Computed values

DFT (r2SCAN) predicts that C1 S3 Sc4 in Cmmm, no. 65 has an elastic constant C44 of 73.7 GPa, an elastic constant C55 of 107 GPa and an elastic constant C66 of 68.5 GPa.
DFT (r2SCAN) gives Ag1 In1 La1 in P-62m, no. 189 a lightness (L*) of 81, a redness (a*) of -1, a b* of 8 and a chroma in the CIE L*a*b* colour space of 8.
r2SCAN+rVV10 predicts that AgInZrSe3 in P21/m has an electron effective mass along b of 0.61 m_e, a m_e* at 6° from [101] of 3.4 m_e and a m_e* at 12° from [10−1] of 20 m_e.
DFT (r2SCAN) predicts that Al1 Mn4 V3 in Pmmm, no. 47 has an elastic constant C11 of 187 GPa, an elastic constant C12 of 55.8 GPa, an elastic constant C13 of 57.6 GPa, an elastic constant C22 of 224 GPa, an elastic constant C23 of 12.9 GPa and an elastic constant C33 of 227 GPa.
DFT (r2SCAN) predicts that LaYIn in P63/mmc has a zz component of the In electric-field-gradient tensor in its principal axis system of 2.37 ×10²¹ V/m², an EFG asymmetry (In) of 0.00, an In quadrupolar coupling constant C_Q (absolute value) of 44.3 MHz and a highest zero-field quadrupole resonance frequency of the In nuclei of 7.38 MHz.
DFT (r2SCAN) predicts that V5W3 in Cmmm (remark: metallic, and in good metals electrons carry most of the heat) has a Wiedemann–Franz electronic thermal conductivity at 300 K of 47 W/m-K, a ratio of bulk modulus to shear modulus of 3.58, a longitudinal sound velocity v_L of 5.28 km/s, a shear wave velocity of 2.38 km/s, an average sound velocity of 2.69 km/s, a Debye characteristic temperature of 330 K and a minimum phonon thermal conductivity of 0.95 W/m-K.
DFT (r2SCAN) gives the 119Sn Mössbauer spectrum of half-Heusler TiPdSn in F-43m, no. 216 an isomer shift at Sn nuclei (CaSnO3 or SnO2 standard) of 1.55 mm/s and a Mössbauer quadrupole splitting of tin of 0.00 mm/s.
DFT (r2SCAN) gives BaMgGa2 in Pnma a Bader volume averaged over Ba sites of 29.6 Å³, a Bader volume averaged over Mg sites of 10.3 Å³ and a Bader volume averaged over Ga sites of 34.5 Å³.